β-Si3N4 (0001) with surface densities of 6.0 nm⁻² for NH2 and 6.0 nm⁻² for NH, N atom (in AlCl2H5HfN3; bonded to 2 H and Hf) of the adsorbed product of the step Hf-N-H* + AlCl3 → Hf-N-AlCl2* + HCl (earlier: HfCl4 binds at N-H and loses Cl as HCl, then NH3 replaces the grafted group's Cl with NH2, releasing HCl (three times)), coverage 0.67 per nm² by r²SCAN+rVV10 (remark: the product may have lower forms) -> shortest N–H bond length 1.01 angstrom, length of the longest nitrogen–hydrogen bond 1.02 angstrom, length of the N–Hf bond 2.15 angstrom, height relative to the topmost heavy atom of the surface before adsorption 2.0 angstrom